Calculated properties

With r²SCAN+U, we obtain for Cu3Fe8AlO16 (P-4m2, #115) a shear modulus of 50 GPa and a Young's modulus of 138 GPa.

Calculations on V4MnFe3 (Im-3m, #229) (double counting: fixed, bands: r2scan, kelvin: 600) with r²SCAN+DMFT at 600 K with a fixed double counting, paramagnetic yield a paramagnet's gap by DMFT of 0.0 eV.

Calculations on NiBi3 (Pnma, #62) with r²SCAN+rVV10 yield a magnetic moment of 0.00 μB per atom.

With r²SCAN+U, we obtain for CoFe3V2O10 (P1) a magnetic moment of 0.06 μB per atom.

Calculations on the Ta3W (001) surface (P4/mmm, #123) with DFT-r2SCAN yield a surface energy of 2.74 J/m².

Calculations on Zr2Nb5WFe11 (P-6m2, #187) with DFT-r2SCAN yield a bulk modulus of 156 GPa.

Calculations on KNaNpO3 (C2/m, #12) with DFT-r2SCAN (remark: the magnetic order is undecided) yield a largest atomic moment of 2.63 μB and a magnetisation of 0.37 T.

Calculations on MnIn2Te3Se (Pmm2) with r²SCAN+rVV10 yield a calculated band gap of 1.17 eV.

With DFT-r2SCAN, we obtain for CeTh2P2N2 (R-3m, #166) a volume of 21.1 Å³ per atom.

Calculations on Ba3MoOSe4 (P-1, #2) with DFT-r2SCAN yield a formation energy of -1.99 eV per atom.

With AFQMC on cohesion (with the RPA's size correction), we obtain for Y2HgS4 (I-4m2) a cohesive energy by AFQMC of 4.78 eV per atom and a share of the cohesive energy that comes from correlation of 32 %.

With DFT-r2SCAN, we obtain for Zr3FeCo8Al4 (Pm-3m) a largest atomic moment of 2.88 μB, a magnetisation of 0.44 T, a size of the spin polarisation at Fermi level of 100 % and a lead of parallel spins over the best other order of 10 meV per magnetic atom.

Calculations on AlGeBi (Pm, #6) with r²SCAN+rVV10 yield a formation energy of 0.06 eV per atom.

With DFT-r2SCAN, we obtain for TiNi2Si2Bi (Pmn2_1, #31) a density of 7.27 g/cm³, an energy above competing phases of 98 meV/atom, a cohesive energy of 4.77 eV/atom and a states at Fermi level of 0.36 per eV per atom.

Calculations on FeMoSi2N4F2 (Cm, #8) with r²SCAN+rVV10 (remark: the magnetic order is undecided) yield a largest atomic moment of 3.47 μB, a magnetisation of 0.00 T and a lead of parallel spins over the best other order of -1 meV per magnetic atom.

Calculations on Cu3ZrO4 (P1, #1) with DFT-r2SCAN yield a density of 6.52 g/cm³, an energy above competing phases of 66 meV/atom, a cohesive energy of 5.31 eV/atom and a states at Fermi level of 0.08 per eV per atom.